DFT results

Within DFT-r2SCAN, trigonal SbAl3P4 in P3m1, #156 is found to have an E_form of -0.4 eV/atom.

rhombohedral InVO2 in R-3m, #166 was studied in DFT-PBEsol, where its E_form equals -1.8 eV/atom.

Within DFT-PBEsol, orthorhombic Hf6Ag5Au in Cmm2, #35 is found to have an E_form of -0.2 eV/atom.

cubic Ta6RuCo in Pm-3, #200 was studied in optPBE-vdW, where its E_form equals -0.2 eV/atom.

orthorhombic ZrBiSe in Immm, #71 was studied in DFT-HSE06, where its E_form equals -0.9 eV/atom.

tetragonal MgPt2Ga in P4/mmm, #123 was studied in PET-MAD-S 1.6 (machine-learned potential), where its E_form equals -0.8 eV/atom.

La3Cd2Sn2 in Immm was studied in DFT-r2SCAN, where its E_form equals -0.7 eV/atom.

triclinic Hf2Se4BrCl3 in P1, #1 was studied in vdW-DF-cx (remark: doubtful: it includes the strain energy of another functional's geometry), where its E_form equals -1.3 eV/atom.

Within DFT-PBEsol, cubic MgTiAuPt in F-43m, #216 is found to have an E_form of -0.7 eV/atom.

orthorhombic ordered Cd0.75Zn0.25Te in Pmm2, #25 was studied in WC, where its E_form equals -0.2 eV/atom.

Within DFT (LDA), orthorhombic W3NbC2N2 in Pmm2, #25 (remark: doubtful: it includes the strain energy of another functional's geometry) is found to have an E_form of -0.7 eV/atom.

Within DFT-HSE06, ScCoC2 in Amm2 (remark: doubtful: it includes the strain energy of another functional's geometry) is found to have an E_form of -0.3 eV/atom.

tetragonal ordered PbS0.4Se0.6 in I4/mmm, #139 was studied in PET-OMAD-S (machine-learned potential), where its E_form equals -0.5 eV/atom.

tetragonal SnSi2 in I41/amd, #141 was studied in DFT (LDA), where its E_form equals 0.1 eV/atom.

orthorhombic Sr3Fe2O5 in Immm, #71 was studied in DFT-HSE06, where its E_form equals -2.3 eV/atom.

Within r2SCAN+rVV10, cubic CoNi3In4 in Im-3m, #229 is found to have an E_form of -0.1 eV/atom.

Within OFR2, BeGeAs2 in I-42d is found to have an E_form of -0.2 eV/atom.

Within DFT-PBEsol, tetragonal MgZnGaAl2 in I4mm, #107 is found to have an E_form of -0.1 eV/atom.

Ba2IrZnO6 in Fm-3m was studied in DFT-HSE06 (remark: not the ground state), where its E_form equals -1.8 eV/atom.

Within MS2, Cd3HgSe2Te2 in P3m1 (remark: doubtful: it includes the strain energy of another functional's geometry) is found to have an E_form of -0.4 eV/atom.

orthorhombic Ba2CuPtGe6 in Amm2, #38 was studied in DFT (LDA), where its E_form equals -0.6 eV/atom.

orthorhombic PdPtS2 in Pmmm, #47 was studied in PET-OMat-S (machine-learned potential), where its E_form equals -0.4 eV/atom.

Within SevenNet-l3i5 (machine-learned potential), rhombohedral SnTl2Se2O8 in R-3m, #166 is found to have an E_form of -0.8 eV/atom.

CaNiCu2 in R3m was studied in PET-OMat-S (machine-learned potential), where its E_form equals -0.1 eV/atom.

Within DFT (LDA), tetragonal ScTiP2 in P4/mmm, #123 is found to have an E_form of -1.4 eV/atom.

trigonal Sc2HfAu2 in P-3m1, #164 was studied in SCAN, where its E_form equals -0.7 eV/atom.

HfSiC2 in Pmn21 was studied in mBEEF (remark: doubtful: it includes the strain energy of another functional's geometry), where its E_form equals -0.3 eV/atom.

Within DFT-PBEsol, monoclinic TaWMo2C4 in P2/m, #10 is found to have an E_form of -0.1 eV/atom.

Within DFT (LDA), trigonal Zr2TiS3Se3 in P3m1, #156 (remark: doubtful: it includes the strain energy of another functional's geometry) is found to have an E_form of -1.4 eV/atom.

Within DFT-r2SCAN, rhombohedral MgZn4SeTe4 in R3m, #160 is found to have an E_form of -0.7 eV/atom.

monoclinic NaAuO2 in C2/m, #12 was studied in RPA@r2SCAN, where its E_form equals -0.8 eV/atom.

Within r2SCAN+SOC, monoclinic GaAl3N3P in Cm, #8 is found to have an E_form of -0.9 eV/atom.